Simulation summary

## BaMnNi3ZnGaGeAs (space group P4/nmm)
r2SCAN results
enthalpy of formation: -0.50 eV/atom

## trigonal Ni6 O11 V2 (space group P$\bar{3}$)
r2SCAN+U results
enthalpy of formation: -1.51 eV/atom

## orthorhombic B2 Ru1 Zr1 (space group Pnma)
r2SCAN results
enthalpy of formation: -0.79 eV/atom

## HfIn (space group Cmcm), no spin
r2SCAN results
enthalpy of formation: -0.20 eV/atom

## triclinic Sb2 Se7 V1 (space group P$\bar{1}$)
r2SCAN+rVV10 results
enthalpy of formation: -0.32 eV/atom

## trigonal Mn1 Te6 V1 W1 (space group P3m1)
r2SCAN results
enthalpy of formation: -0.28 eV/atom

## orthorhombic S1 Te2 (space group Pmc2$_1$)
r2SCAN+rVV10 results
enthalpy of formation: 0.02 eV/atom

## tetragonal Ag1 Cu1 Ni2 Pd4 (space group P4/mmm)
r2SCAN results
enthalpy of formation: -0.03 eV/atom

## orthorhombic Ag4 Ni1 Pa1 (space group Cmcm)
r2SCAN results
enthalpy of formation: -0.08 eV/atom

## hexagonal Co3 Cr1 Sc2 (space group P6$_3$/mmc)
rev-vdW-DF2 results
enthalpy of formation: -0.30 eV/atom

## Ge2MoN4 (space group Imma)
r2SCAN results
enthalpy of formation: -0.06 eV/atom

## cubic perovskite SrFeO3 (space group Pm-3m)
r2SCAN results
enthalpy of formation: -2.28 eV/atom

## orthorhombic Ge1 O1 (space group Pca2$_1$)
r2SCAN+rVV10 results
enthalpy of formation: -1.26 eV/atom
measured: Ge1 O1 (phase not stated): formation enthalpy -255.4 kJ/mol (298 K)

## Fe5Sn (space group Cmmm)
r2SCAN results
enthalpy of formation: 0.05 eV/atom

## YScHfSe5 (space group C2)
r2SCAN+rVV10 results
enthalpy of formation: -1.87 eV/atom

## orthorhombic In1 Mg3 N3 (space group Pnma)
r2SCAN results
enthalpy of formation: -0.66 eV/atom